Simulation summary

PBE0-D3(BJ)//ωB97X-D3(BJ) run on TiBr3···GeH3Br product complex formed by gas-phase abstraction from TiBr4 by GeH3, total electron spin 1/2 (remark: not checked against measurements) finished: 298 K enthalpy referenced to the isolated reactants = -104.6 kJ mol⁻¹
HSE06 run on monoclinic hafnium dioxide, nearest-neighbor Al(Hf)–Lu(Hf) pair, charge -1, spin 1/2, about C1 symmetry, nucleus: O with 3 Hf at 2.10 to 2.15 Å and 1 O at 2.18 Å, 2.18 Å from the atom with the most spin (remark: this charge is never the stable one) finished: ¹⁷O A-tensor eigenvalue of smallest magnitude = -2.84 MHz, ¹⁷O principal hyperfine coupling constant (middle by magnitude) = -3.17 MHz, oxygen-17 hyperfine interaction tensor eigenvalue farthest from zero = -205 MHz, core-polarization contribution to the ¹⁷O isotropic hyperfine coupling constant = 57.5 MHz
transition-state theory with Eckart tunneling on ωB97M-V//ωB97X-D3(BJ) run on the gas-phase reaction Hf(MeCp)2(CH3)2 + Si(O)(OSiH3)2 → Hf(OSi(OSiH3)2(cyclo[C(CH3)CHCHCHCH]))(MeCp)(CH3)2, second reactant: a molecular model of a silanone, which is an Si=O; surface modeled: silica (remark: not checked against measurements; a lower saddle may exist) finished: log10 of the fraction of collisions leading to reaction at 100 °C (high-pressure limit) = -11.1, log10 of the fraction of collisions leading to reaction at 200 °C (high-pressure limit) = -10.5, log10 of the fraction of collisions leading to reaction at 300 °C (high-pressure limit) = -10.1, log10 of the fraction of collisions leading to reaction at 400 °C (high-pressure limit) = -9.8
PBEsol on rescaled r²SCAN geometries run on ZrSi2 [Cmcm], free-standing 1.83 nm thick (001) film, 10 atomic layers (remark: this method missed its lab check on elements' work functions) finished: electron work function = 4.40 eV
r2SCAN run on amorphous In-Zn oxide (In:Zn = 5:1), In atom (bonded to 6 O; 2.88 Å from the defect) at interstitial H (charge +1; as a hydroxyl; nearest metals In at 2.6 Å, In at 2.8 Å, In at 2.9 Å, In at 2.9 Å and In at 3.1 Å) (remark: such values missed their lab check, which had only other elements; a learned potential made the glass) finished: ¹¹⁵In C_Q = 136 MHz, quadrupole asymmetry parameter η = 0.80
r2SCAN run on amorphous 2:1:2 indium-gallium-zinc oxide, O atom (bonded to 2 In and 1 Zn; 3.29 Å from the defect) at an O vacancy holding two H (charge 0; as two H on metals; the missing O was bonded to 2 In and 1 Zn; nearest metals Zn at 2.0 Å, In at 2.1 Å, Zn at 2.9 Å, In at 3.1 Å and Zn at 3.4 Å) (remark: such values missed their lab check; a learned potential made the glass; includes a lasting rearrangement of the glass; the sign means little, as η is near 1) finished: ¹⁷O QCC (C_Q) = -3.22 MHz, quadrupole asymmetry parameter η = 0.99
LDA on r²SCAN+rVV10 geometries run on freestanding (010)-oriented ZrO2 thin film 6 cation layers thick, cut from the ferroelectric orthorhombic Pca2_1 phase, polar c axis, 2×1 surface cell (54 Å²), unpassivated, 2 Al_Zr + 1 V_O per cell, Al in the subsurface (second) cation layer (remark: the same calculation in r2SCAN+rVV10 missed its lab check; the doped film is only metastable with the dopants in the middle; includes a rearrangement of a face with the dopants in the middle) finished: segregation energy E_seg relative to the slab centre (negative = favourable) = -0.139 eV per Al
HSE06 run on 3C-carborundum [F-43m], nearest-neighbor B(Si)–B(Si) pair, 3C polytype, charge -1, spin 1/2, about Cs symmetry, nucleus: B with 3 C at 1.65 to 1.66 Å, part of the defect, 2.48 Å from the atom with the most spin (remark: in a test radical the isotropic part was over 25% off the all-electron value) finished: A(¹¹B) principal value (smallest in magnitude) = 3.74 MHz, intermediate-magnitude principal value of A(¹¹B) = -7.15 MHz, principal ¹¹B hyperfine coupling constant with the largest absolute value = -7.19 MHz, core contribution to A_iso(¹¹B) = -2.58 MHz
harmonic transition-state theory on RPBE//rev-vdW-DF2 run on formation of SiHI2* and H* from SiH2I2* on the Ni/Si-terminated NiSi(111) slab with Cl preadsorbed at an areal density of 6.9 nm⁻², 1.16 nm² surface supercell finished: base-10 logarithm of the reaction probability per incident gas molecule at 300 °C, if not blocked by the layer = -22.1
r²SCAN+rVV10 run on oxygen-deficient ferroelectric o-phase Hf0.5Zr0.5O2 (Pca2_1), uncompensated, O-site vacancy fraction 1.56%, ε = +2% (biaxial), (001) film, Hf16Zr16O63 SQS supercell, uniform P reversal, spacer and polar layers trading places (remark: not checked against measurements; the path passes a structure below both polar states) finished: barrier height for polarization switching = 27.8 meV per formula unit
collision-limit rate theory on CCSD(T)//ωB97X-D3(BJ) run on reaction of HfH3F with H2 to form HfH4 and HF in the gas phase (remark: the same calculation in ωB97M-V missed its lab check on rates; no saddle was found, and the real rate may be far lower) finished: log10 of an upper limit on the rate constant (cm³ molecule⁻¹ s⁻¹) at 100 °C in the high-pressure limit = -43.0, log10 of an upper limit on the rate constant (cm³ molecule⁻¹ s⁻¹) at 200 °C in the high-pressure limit = -35.8, log10 of an upper limit on the rate constant (cm³ molecule⁻¹ s⁻¹) at 300 °C in the high-pressure limit = -31.0, log10 of an upper limit on the rate constant (cm³ molecule⁻¹ s⁻¹) at 400 °C in the high-pressure limit = -27.7
r²SCAN+rVV10 + harmonic transition-state theory on rescaled r²SCAN geometries and vibrations run on hexagonal VN (vanadium mononitride) [P-6m2], chlorine diffusing interstitially, Cl on the N site with that atom kicked out in the ground state, along the fastest diffusion direction, [001] (remark: not checked against measurements; the lowest interstitial has a host atom off its site, which may take a high barrier to reach; in the undisturbed crystal it would dissolve less, bind to vacancies much more strongly and perhaps move faster; the small cell strains the interstitial, raising its energy; the small cell strains the saddle, raising its energy; one saddle of the network is mostly a move of host atoms, with an assumed prefactor; a lower path may have been missed; most of the impurity would be trapped at vacancies, so a measured diffusivity would be lower) finished: log10 diffusivity (m²/s, T = 100 °C) = -76.6, log10 diffusivity (m²/s, T = 400 °C) = -45.4, log10 diffusivity (m²/s, T = 800 °C) = -30.9, apparent activation energy of the diffusion coefficient at 400 °C = 5.20 eV, log10 D_0 (D_0 in m²/s, T = 400 °C) = -6.5